Calculated properties

Formula  Symmetry  Case  Method  Result
PbPdLa  P6_3mc, no. 186  -  rev-vdW-DF2  density of states N(E) averaged over approximately EF ± 0.2 eV 0.676 states/eV per atom
TaTiMo2  C2/m  on the lattice of TaWMo2  r2SCAN+D3(BJ)-ATM+SOC  density of states N(E) averaged over approximately EF ± 0.2 eV 1.112 states/eV per atom; Fermi velocity averaged over the Fermi surface 4.467 10⁵ m/s
TiScO  P4/nmm, no. 129  -  optB86b-vdW  density of states N(E) averaged over approximately EF ± 0.2 eV 0.765 states/eV per atom
In4LaY  F-43m  -  HSE06  density of states N(E) averaged over approximately EF ± 0.2 eV 0.351 states/eV per atom; modulus of rigidity (Hill average) 31.30 GPa; VRH Young's modulus 80.37 GPa; elastic modulus C11 112.7 GPa; elastic modulus C12 36.60 GPa; elastic modulus C44 27.45 GPa
PtCo3GeSi3  R3, no. 146  in the unit cell of Co3NiGeSi3  r2SCAN+rVV10  density of states N(E) averaged over approximately EF ± 0.2 eV 0.405 states/eV per atom
Sn3Cu2Sc  P6/mmm, no. 191  -  MS-B86bl  density of states N(E) averaged over approximately EF ± 0.2 eV 0.611 states/eV per atom
PbHgAg2Se2Te2  Fmm2, no. 42  -  GGA-PBEsol  density of states N(E) averaged over approximately EF ± 0.2 eV 0.339 states/eV per atom; modulus of rigidity (Hill average) 10.32 GPa; VRH Young's modulus 28.85 GPa; Poisson's ratio from the Hill-averaged bulk and shear moduli 0.397; longitudinal sound speed in the polycrystalline material 2.946 km s⁻¹; vt (polycrystal) 1.216 km s⁻¹
Al3Cu2NiHfY2  Amm2, no. 38  -  r2SCAN+rVV10  density of states N(E) averaged over approximately EF ± 0.2 eV 0.688 states/eV per atom
CdAu3Y4  P4/mmm, no. 123  -  HSE06  density of states N(E) averaged over approximately EF ± 0.2 eV 0.474 states/eV per atom
Ca2AsSb2  Immm, no. 71  -  r²SCAN  density of states N(E) averaged over approximately EF ± 0.2 eV 0.248 states/eV per atom
Ta4InGeN2  P-6m2  -  MS-B86bl  density of states N(E) averaged over approximately EF ± 0.2 eV 0.411 states/eV per atom
RhRuSr2Si2  P-4m2, no. 115  -  HSE06  density of states N(E) averaged over approximately EF ± 0.2 eV 0.482 states/eV per atom
Al3PtLa2CaGe2  Amm2, no. 38  -  GGA-PBEsol  density of states N(E) averaged over approximately EF ± 0.2 eV 0.433 states/eV per atom; modulus of rigidity (Hill average) 48.98 GPa; VRH Young's modulus 121.9 GPa; Poisson's ratio from the Hill-averaged bulk and shear moduli 0.244; longitudinal sound speed in the polycrystalline material 4.751 km s⁻¹; vt (polycrystal) 2.764 km s⁻¹
Al2Y6C  Fm-3m, no. 225  -  WC  density of states N(E) averaged over approximately EF ± 0.2 eV 0.672 states/eV per atom
AlZn2  C2/m, no. 12  in the unit cell of Au2Al  GGA-PBEsol  density of states N(E) averaged over approximately EF ± 0.2 eV 0.334 states/eV per atom
AlCu5  F-43m, no. 216  -  MS-B86bl  density of states N(E) averaged over approximately EF ± 0.2 eV 0.442 states/eV per atom